Simulation summary

Q: What does r2SCANh give for CoO32S8Te7 [P1, No. 1]?
A: The calculated E_gap is 1.4 eV.

Task: estimate the DFT-HSE06 result for BaY2F8 (BYF) [C2/m, No. 12].
Answer: calculated E_gap 9.5 eV

Q: What does DFT-HSE06 give for In6IrO12 [R-3]?
A: The calculated E_gap is 1.9 eV.

Q: What does DFT-r2SCAN give for wurtzite beryllium oxide [P6_3mc, No. 186]?
A: The calculated E_gap is 8.5 eV.
When it is measured, the band gap is 10.6 eV.

Task: estimate the DFT-HSE06 result for Fe3Ga2Si4 [Cmcm, No. 63].
Answer: calculated E_gap 0.0 eV

Q: What does r2SCAN+rVV10 give for N3PSi [P2_1, No. 4]?
A: The calculated E_gap is 5.0 eV.

Task: estimate the HSE06 with spin-orbit coupling result for Bi2In3S7 [Cmc2_1, No. 36].
Answer: calculated E_gap 0.0 eV

Task: estimate the DFT-HSE06 result for SrYBiSe4 [P2/m].
Answer: calculated E_gap 1.9 eV